Crystal; Symmetry; Case; Functional; Remark; Result
rutile SnO2; -; Sn-site Nb next to Sn-site Zn, charge 0, spin 1/2, about Cs symmetry, nucleus: O with 2 Sn at 2.14 to 2.17 Å and 1 Zn at 2.27 Å, with the most spin; PBEsol on HSE06 geometries; -; "¹⁷O isotropic hyperfine coupling constant -19.7 MHz; ¹⁷O anisotropic HFCC A_aniso (A∥ = A_iso + 2A_aniso) -75.5 MHz; electric quadrupole interaction constant eQV_zz/h of O-17 -4.86 MHz; Voronoi spin population of the atom 0.531 electrons"
m-HfO2; -; Hf-site Ca next to Hf-site Si, charge -1, spin 1/2, about C1 symmetry, nucleus: O with 1 Si at 1.73 Å, 1 Hf at 2.24 Å and 1 Ca at 2.78 Å, with the most spin; DD-PBE0 on HSE06 geometries; this charge is never the stable one; "¹⁷O isotropic hyperfine coupling constant -67.7 MHz; ¹⁷O anisotropic HFCC A_aniso (A∥ = A_iso + 2A_aniso) -80.5 MHz; electric quadrupole interaction constant eQV_zz/h of O-17 8.13 MHz; Voronoi spin population of the atom 0.492 electrons"
alpha-Al2O3; -; Al-site Mo, charge +2, spin 1/2, about C1 symmetry, nucleus: O with 3 Al at 1.89 to 2.06 Å and 1 Mo at 1.90 Å, 1.9 Å from the atom with the most spin; r²SCAN on HSE06 geometries; in a test radical the isotropic part was over 25% off the all-electron value; "¹⁷O isotropic hyperfine coupling constant -7.16 MHz; ¹⁷O anisotropic HFCC A_aniso (A∥ = A_iso + 2A_aniso) -10.5 MHz"
β-Ga2O3; C2/m; O-site C next to O-site S, charge +1, spin 1/2, on the O site with 3 Ga at a mean 1.91 Å and the O site with 3 Ga at a mean 1.91 Å, about C1 symmetry, nucleus: O with 3 Ga at 1.84 to 1.92 Å, 2.9 Å from the atom with the most spin; r²SCAN on HSE06 geometries; "this charge is never the stable one; in a test radical the isotropic part was over 25% off the all-electron value"; "¹⁷O isotropic hyperfine coupling constant -13.9 MHz; ¹⁷O anisotropic HFCC A_aniso (A∥ = A_iso + 2A_aniso) -5.43 MHz"
monoclinic ZrO2; P2_1/c; Zr-site Ru, charge -1, spin 1/2, about C1 symmetry, nucleus: O with 3 Zr at 2.09 to 2.15 Å, 2.72 Å from the atom with the most spin; DD-PBE0 on HSE06 geometries; -; "¹⁷O isotropic hyperfine coupling constant -22.5 MHz; ¹⁷O anisotropic HFCC A_aniso (A∥ = A_iso + 2A_aniso) -5.87 MHz; electric quadrupole interaction constant eQV_zz/h of O-17 1.40 MHz; Voronoi spin population of the atom 0.040 electrons"
alpha-quartz SiO2; P3221; Sn on Si's site next to interstitial Cu, charge 0, spin 1/2, about C1 symmetry, nucleus: O with 1 Si at 1.59 Å and 1 Sn at 1.97 Å, 1.97 Å from the atom with the most spin; DD-PBE0 on HSE06 geometries; this charge is never the stable one; "¹⁷O isotropic hyperfine coupling constant -119 MHz; ¹⁷O anisotropic HFCC A_aniso (A∥ = A_iso + 2A_aniso) -23.4 MHz; electric quadrupole interaction constant eQV_zz/h of O-17 -4.38 MHz; Voronoi spin population of the atom 0.140 electrons"
ordered Hf0.5Zr0.5O2; Pc; Hf-site Si next to an O interstitial, polar orthorhombic phase, Hf and Zr in alternate (001) planes, charge -1, spin 1/2, about C1 symmetry, nucleus: O with 1 Si at 1.76 Å, 1 Hf at 2.18 Å and 1 Zr at 2.37 Å, 2.49 Å from the atom with the most spin; HSE06; this charge is never the stable one; "¹⁷O isotropic hyperfine coupling constant -11.2 MHz; ¹⁷O anisotropic HFCC A_aniso (A∥ = A_iso + 2A_aniso) -6.24 MHz; electric quadrupole interaction constant eQV_zz/h of O-17 -4.19 MHz; electric field gradient asymmetry parameter 0.71; Voronoi spin population of the atom 0.035 electrons; local s-channel spin population (PAW-sphere projection) 0.002 electrons"
HfSiO4; I41/amd; Al on Si's site next to La on Hf's site, charge -1, spin 1/2, about C1 symmetry, nucleus: O with 1 Al at 1.69 Å, 1 Hf at 2.02 Å and 1 La at 2.35 Å, 2.47 Å from the atom with the most spin; HSE06; -; "¹⁷O isotropic hyperfine coupling constant -7.96 MHz; ¹⁷O anisotropic HFCC A_aniso (A∥ = A_iso + 2A_aniso) -19.5 MHz; electric quadrupole interaction constant eQV_zz/h of O-17 2.74 MHz; electric field gradient asymmetry parameter 0.31; Voronoi spin population of the atom 0.108 electrons; local s-channel spin population (PAW-sphere projection) 0.002 electrons"
tetragonal SrTiO3; I4/mcm; Tc on Ti's site, charge -1, spin 1, about C2h symmetry, nucleus: O with 1 Ti at 1.87 Å, 1 Tc at 2.01 Å and 2 Sr at 2.70 to 2.71 Å, 2.01 Å from the atom with the most spin, mean of 2 alike; DD-PBE0 on HSE06 geometries; some of the distortion may be the host's own; "¹⁷O isotropic hyperfine coupling constant 0.20 MHz; ¹⁷O anisotropic HFCC A_aniso (A∥ = A_iso + 2A_aniso) 2.30 MHz; electric quadrupole interaction constant eQV_zz/h of O-17 -2.00 MHz; Voronoi spin population of the atom 0.058 electrons"
hexagonal La2O3; -; La-site Zr next to an O interstitial, charge +2, spin 1/2, about C1 symmetry, nucleus: O with 1 Zr at 2.10 Å, 1 O at 2.41 Å and 3 La at 2.52 to 2.57 Å, 2.41 Å from the atom with the most spin; HSE06; -; "¹⁷O isotropic hyperfine coupling constant -21.3 MHz; ¹⁷O anisotropic HFCC A_aniso (A∥ = A_iso + 2A_aniso) -20.2 MHz; electric quadrupole interaction constant eQV_zz/h of O-17 -1.28 MHz; electric field gradient asymmetry parameter 0.78; Voronoi spin population of the atom 0.121 electrons; local s-channel spin population (PAW-sphere projection) 0.004 electrons"
periclase (MgO); -; Mg-site Hg, charge -1, spin 1/2, about Oh symmetry, nucleus: O with 5 Mg at 1.93 to 2.12 Å and 1 Hg at 2.36 Å, 2.36 Å from the atom with the most spin, mean of 6 alike; HSE06; -; "¹⁷O isotropic hyperfine coupling constant -110 MHz; ¹⁷O anisotropic HFCC A_aniso (A∥ = A_iso + 2A_aniso) -12.2 MHz; electric quadrupole interaction constant eQV_zz/h of O-17 0.23 MHz; electric field gradient asymmetry parameter 0.00; Voronoi spin population of the atom 0.082 electrons; local s-channel spin population (PAW-sphere projection) 0.012 electrons"